Hf2C (space group Fd-3m, cubic) was studied in r²SCAN, where its ΔHf equals -0.77 eV per atom.
Sr2TaO3N (space group Immm, orthorhombic) was studied in r²SCAN, where its ΔHf equals -2.75 eV per atom.
Within r²SCAN+rVV10, Sr4SbPO (space group I4mm, tetragonal) is found to have a ΔHf of -1.82 eV per atom.
Within r²SCAN+rVV10, fluorite-type barium chloride is found to have a ΔHf of -3.01 eV per atom. In the lab, BaCl2 (Pnma) shows a formation enthalpy of -860.1 kJ/mol, or -2.971 eV/atom (298.15 K).